Computed values

| crystal | symmetry | functional | remark | hole eff. mass (directional harmonic avg.) [m_e] |
|---|---|---|---|---|
| K<sub>2</sub>TaNbO<sub>6</sub> | No. 123 | PBE | doubtful | 1.769 |
| antifluorite lithium telluride | - | r2SCAN | - | 0.499 |
| LiLaSn<sub>2</sub>O<sub>6</sub> | No. 225 | PBE | doubtful | 1.228 |
| Mg<sub>2</sub>Cd<sub>4</sub>Se<sub>3</sub>Te<sub>3</sub> | No. 156 | PBE | - | 0.268 |